DFT results

orthorhombic Sn3Cr2Ge (Amm2)
functional: DFT-PBEsol
remark: doubtful: it relaxed to a cell whose proportions differ from the given one's by over 8%
bulk modulus B0: 118 GPa

orthorhombic ZnNa2O2 (Ibam)
functional: DFT-PBEsol
remark: doubtful
orientationally averaged effective hole mass (harmonic average): 1.341 m_0

wurtzite cadmium sulphide (P63mc), [11-20] axis strained by +2%, remaining dimensions unchanged
functional: RS-DDH
calculated minimum direct band gap: 2.204 eV
measured: unstrained CdS (wurtzite, P63mc): band gap 2.5 eV (bulk)

monoclinic Ge2STe3 (Cm), +1.6% (001) biaxial strain
functional: r²SCAN+D3(BJ)
b-axis length: 6.494 angstrom

cubic SnZnCaBa (F-43m)
functional: DFT-HSE06
calculated band gap: 0.3 eV

tetragonal HgCd2STe2 (I-4m2)
functional: PET-OMAD-S+D3(BJ) (machine-learned potential)
formation energy per atom: -0.3 eV/atom

β-vanadium(V) oxide, +2.4% (001) biaxial strain
functional: DFT (LDA)
calculated band gap: 1.3 eV
measured: unstrained V2O5 (Pmmn): band gap 2.23 eV

monoclinic Cd2MgSTe2 (C2)
functional: DFT-r2SCAN
remark: doubtful
orientationally averaged effective hole mass (harmonic average): 0.428 m_0
GH: 17.59 GPa
E_VRH: 47.27 GPa
Hill-averaged Poisson ratio: 0.344
longitudinal sound velocity vl (polycrystalline): 3.721 km s⁻¹